When Pt₂TiMgSr (I4̄m2) is calculated with DFT-r2SCAN, the formation energy from the elements is -0.82 eV/atom.
We ran DFT-r2SCAN on SrRhNiSb2 (P4/nmm) and found that its formation energy from the elements is -0.69 eV/atom.
When CdNaAs (Pnma) is calculated with DFT-HSE06 (remark: doubtful: it includes the strain energy of another functional's geometry), the formation energy from the elements is -0.46 eV/atom.
We ran PET-OMat-S (machine-learned potential) on TiTa₂ (P6₃/mmc) and found that its formation energy from the elements is 0.15 eV/atom.
When SnGe₂SSe₂ (P3m1) is calculated with TPSS (remark: doubtful: it includes the strain energy of another functional's geometry), the formation energy from the elements is -0.32 eV/atom.
We ran DFT-PBEsol on Rh₂FeTi₃ (P4/mmm) and found that its formation energy from the elements is -0.66 eV/atom.
When La₆NSe₃S₂ (C2/m) is calculated with DFT-PBEsol, the formation energy from the elements is -1.98 eV/atom.
We ran PET-OMat-S (machine-learned potential) on RuTa₈ (I4/mmm) and found that its formation energy from the elements is -0.13 eV/atom.